We ran DFT (r2SCAN) on ThAuAl in P-62m and found that its theoretical density is 11.14 g/cm³, its energy above the lowest-energy combination of other phases is 49 meV atom⁻¹, its cohesive energy of the solid is 4.98 eV/atom and its Fermi-level density of states is 0.47 per eV per atom.

When Ag1 Au2 In1 in Pmmn is calculated with DFT (r2SCAN), the theoretical density is 13.92 g/cm³, the cohesive energy of the solid is 3.19 eV/atom and the Fermi-level density of states is 0.281 per eV per atom.

We ran DFT (r2SCAN) on RbSeO2F in Pc and found that its theoretical density is 3.89 g/cm³, its energy above the lowest-energy combination of other phases is 6 meV atom⁻¹ and its cohesive energy of the solid is 3.62 eV/atom.

We ran r2SCAN+rVV10 on Hg2WO4 in C2/c and found that its theoretical density is 9.67 g/cm³, its energy above the lowest-energy combination of other phases is -24 meV atom⁻¹ and its cohesive energy of the solid is 4.55 eV/atom.

When Cl1 O4 Pa1 Pb2 in P4/mmm is calculated with r2SCAN+rVV10, the theoretical density is 9.13 g/cm³, the energy above the lowest-energy combination of other phases is -52 meV atom⁻¹ and the cohesive energy of the solid is 5.74 eV/atom.

We ran DFT (r2SCAN) on Ba2 F1 N1 in I4_1/amd and found that its theoretical density is 5.52 g/cm³ and its cohesive energy of the solid is 4.36 eV/atom.

We ran r2SCAN+rVV10 on In2 Mg1 P4 Sn1 in I-42m and found that its theoretical density is 4.10 g/cm³, its energy above the lowest-energy combination of other phases is 0 meV atom⁻¹ and its cohesive energy of the solid is 3.47 eV/atom.

We ran DFT-PBEsol on LiNiRuGe in Pnma and found that its theoretical density is 8.46 g/cm³ and its Fermi-level density of states is 0.39 per eV per atom.